Computed values

V₃B₄C in R-3m, rhombohedral / DFT (PBE) / magnetization M: 0.00 μ_B/atom
Ca₂CoNiSi₆ in Amm2, orthorhombic / DFT (r2SCAN) / average volume per atom: 16.7 A^3/atom
Nb₃Ir in Pm-3n, cubic / DFT (PBE) / elastic shear modulus: 103 GPa / Young modulus: 268 GPa
K2HgSnTe4 in I-42m / HSEsol / magnetization M: 0.00 μ_B/atom